Simulation summary

We ran PBE on La2Zr2O7 (space group Fd-3m) and found that its calculated band gap is 4.0 eV. We ran LDA on a (100) film of AgAl3 (about 10 Å thick ({111} on the underlying cubic axes)) and found that its calculated band gap is 0.0 eV. When the (100) surface of In2AlAs2Sb (space group Imm2) (8.5 Å film) is calculated with WC, the calculated band gap is 1.0 eV. We ran mBJ on GaCs2BSe6 (space group P21, #4) and found that its calculated band gap is 2.5 eV.